Computed values

| Compound | Symmetry | Theory | Result |
|---|---|---|---|
| Pb₂CoSbO₆ | Fm-3m | rSCAN | density of electronic states g(E) within roughly 0.2 eV on either side of the Fermi level 0.510 states/eV per atom; spin polarization near EF -99.91 %; largest local spin magnetic moment μ_spin 3.012 Bohr magnetons |
| Zr₁₂Al₅InN₆ | P-62m | PET-OMat-S (machine-learned potential) | E_form -1.12 eV per atom |
| Lu2Pd3ZnSi4 | P-4m2 | DFT-PBEsol | V/N 16.3 A^3/atom |
| ZrV₂C₂ | Immm | rev-vdW-DF2 | density of electronic states g(E) within roughly 0.2 eV on either side of the Fermi level 0.383 states/eV per atom |